Simulation summary

| crystal | system | method | remark | E_f from the H-passivated site, q = +1 [eV] | E_f from the H-passivated site, q = 0 [eV] | E_f from the H-passivated site, q = -1 [eV] |
|---|---|---|---|---|---|---|
| SiO2 on Si(111) | Si dangling bond (backed by three Si, a centre of the Pb family) near the interface, 1.1 Å into the Si from interface 1, Fermi level at the VBM of Si, against H2 molecules | HSE06 hybrid DFT | one site in one model; not checked against measurements | 0.95 | 1.10 | 2.17 |